Simulation summary

Within GGA-PBEsol, neutral $\mathrm{V_{Pt}}$ in CmPt$_2$ [Fd$\bar{3}$m, no. 227] (24-atom cell) is found to have a net spin magnetisation per cell of 55.6 μB and a largest atomic spin magnetic moment of 6.702 μB.
Within SCAN+rVV10, neutral $\mathrm{V_{Mn}}$ in Rb$_2$MnCl$_5$Br [I4mm, no. 107] (36-atom cell) is found to have a net spin magnetisation per cell of 9 μB and a largest atomic spin magnetic moment of 3.035 μB.
$\mathrm{Ag_{Mg}}$ in Mg$_2$PN$_3$ [Cmc2$_1$, no. 36] (1 in 16) was studied in GGA-PBEsol (remark: doubtful: the moment doesn't fit the electron count, so bands are partly filled on this k-mesh), where its net spin magnetisation per cell equals 0.775 μB and its largest atomic spin magnetic moment equals 0.181 μB.
Within GGA-PBEsol, $\mathrm{C_{O}}$ (next to 2 Sc and 1 Ta) in wolframite-type scandium tantalate (1 in 16) is found to have a net spin magnetisation per cell of 2 μB and a largest atomic spin magnetic moment of 0.999 μB.
$\mathrm{Re_{Zn}}$ in zinc-blende ZnS (12.5% Re) was studied in r²SCAN, where its net spin magnetisation per cell equals 1 μB and its largest atomic spin magnetic moment equals 0.626 μB.
Sb substituting for Se (site 1 of 2) in Cu3PS2Se2 [Pmn21] (1 in 8) was studied in r²SCAN (remark: doubtful: the moment doesn't fit the electron count, so bands are partly filled on this k-mesh), where its net spin magnetisation per cell equals 0.852 μB and its largest atomic spin magnetic moment equals 0.160 μB.
Within GGA-PBEsol, $\mathrm{Hf_{Nb}}$ in potassium niobate [Fd$\bar{3}$m, no. 227] (1 in 8) (remark: doubtful: the moment doesn't fit the electron count, so bands are partly filled on this k-mesh) is found to have a net spin magnetisation per cell of 0.806 μB and a largest atomic spin magnetic moment of 0.047 μB.
$\mathrm{Cu_{V}}$ in magnesium orthovanadate [Cmce, no. 64] (1 in 4) was studied in r²SCAN, where its net spin magnetisation per cell equals 4 μB and its largest atomic spin magnetic moment equals 1.085 μB.